Within HSE06+D3, Tl2WOS3 [Pnma] is found to have a net spin moment of 0.00 μB/atom.

Within QSGW with the vertex, Mg5O12Zn7 [Pm, monoclinic] is found to have a QP energy gap at the vertex-corrected QSGW level of 5.49 eV and a minimum direct band gap from QSGW with vertex corrections of 5.49 eV.

C7Nb2Ti6 [P4332, cubic] was studied in r2SCAN meta-GGA, where its V/N equals 11.2 Å³/atom.

Within r²SCAN+U, CrO3Ti [P-1, triclinic] is found to have a G-modulus of 96 GPa and a Young's modulus E of 250 GPa.

AuInTe4Zn2 [I-42m, tetragonal] was studied in HSEsol, where its formation enthalpy equals -0.43 eV per atom.

Ag2CuNbTe4 [P-42m, tetragonal] was studied in HSE06 hybrid DFT, where its computed direct band gap equals 1.97 eV and its computed energy gap including spin-orbit interaction equals 1.41 eV.

Co5Al3 [Cmmm] was studied in r2SCAN meta-GGA, where its spin polarization of the current (negative for minority spin) equals 99 %, its lowest intraband plasma frequency over all polarization directions equals 4.34 eV, its maximum plasma frequency over all directions equals 4.97 eV, its ρλ product equals 16.1 10⁻¹⁶ Ω m², its ρ_0λ along the optimal transport axis equals 14.8 10⁻¹⁶ Ω m² and its ρλ along the worst axis equals 18.3 10⁻¹⁶ Ω m².

Within r2SCAN meta-GGA, Co8Fe8Ga5Te4 [P4/mmm, tetragonal] (remark: the magnetic order is undecided) is found to have a net spin moment of 0.00 μB/atom.

Within HSE06 hybrid DFT, HfMgPtZn [F-43m, cubic] is found to have a computed direct band gap of 1.14 eV and a computed energy gap including spin-orbit interaction of 0.59 eV.

AgInMg2S4 [Pmn21, orthorhombic] was studied in HSE06 hybrid DFT, where its computed direct band gap equals 2.88 eV and its computed energy gap including spin-orbit interaction equals 2.88 eV.

Within r²SCAN+rVV10, Cs2Zr5N6 [P-3] is found to have a formation enthalpy of -1.61 eV per atom.

Within r2SCAN meta-GGA, BaF5H6N3Zn3 [P1, triclinic] is found to have a net spin moment of 0.00 μB/atom.

Within DD-r²SCANH with spin-orbit coupling, O7Rb2W2 [C2/c, monoclinic] is found to have a DD-r2SCANH minimum direct gap minus fundamental gap of 0.05 eV.

Within r²SCAN+D4, AsHg4Ra4 [P-3m1, trigonal] is found to have a net spin moment of 0.00 μB/atom.

CN6Ti4 [Immm, orthorhombic] was studied in r2SCAN meta-GGA, where its V/N equals 11.3 Å³/atom.

Within HSE06 hybrid DFT, Ge7NbSc13Se7 [R3, rhombohedral] is found to have a net spin moment of 0.00 μB/atom.

Within r²SCAN+rVV10, Li2InGaSi2Te2Se6 [P1] is found to have an incompressibility of 30 GPa.

Co27LuMn26 [Pm-3m, cubic] was studied in GGA-PBEsol, where its net spin moment equals 1.93 μB/atom.

Within r2SCAN meta-GGA, CeC [Fm-3m] is found to have a G-modulus of 42 GPa and a Young's modulus E of 113 GPa.

Within HSE06 hybrid DFT, B2O7Th2 [P-1, triclinic] is found to have a computed direct band gap of 6.35 eV, a mass per unit volume of 8.29 g cm⁻³ and an energy relative to competing phases of 42 meV atom⁻¹.

Within r²SCAN with spin-orbit coupling, AuBiO2 [Immm, orthorhombic] is found to have a r²SCAN bandgap E_g with SOC of 0.31 eV.

As16Co7CuO48 [C2/m, monoclinic] was studied in HSE06 hybrid DFT, where its formation enthalpy equals -1.30 eV per atom.

Within HSE06 (on a learned potential's structures, which DFT didn't relax again where its forces were small, with any size correction from that potential's own relaxations, and in HSE06's lattice), Magnéli phase O7V4 is found to have a lowest barrier to long-range interstitial Cu migration with the HSE06 hybrid functional of 0.57 eV.

Al11H2KO18 [R-3m, rhombohedral] was studied in r2SCAN meta-GGA, where its V/N equals 9.8 Å³/atom.